Calculated properties

formula, space group, case, theory, remark, result, experimental value
C, -, sheet, HSEsol, doubtful, vacuum work function 4.33 eV, -
2H-SiC, P63mc, -, optB88-vdW, -, "elastic stiffness constant C33 538.6 GPa; elastic stiffness constant C44 154.2 GPa; Voigt-Reuss-Hill Poisson ratio ν_VRH 0.157; H_V (empirical estimate) 28.43 GPa; speed of sound (longitudinal, polycrystalline) 12.09 km s⁻¹; transverse sound velocity v_t of the polycrystalline aggregate 7.710 km s⁻¹", "SiC (phase not stated): Poisson's ratio = 0.17 (ceramic grade SiC-1), Knoop hardness = 2500 kgf/mm² (100 g load, average), longitudinal speed of sound = 12099 m/s (ceramic), transverse speed of sound = 7.49 km/s"